cubic LuHO (space group F-43m) was studied in r²SCAN, where its n(H 1s) per atom summed over filled states equals 1.2 and its H 1s-band center vs. VBM (occupied states) equals -2.44 eV.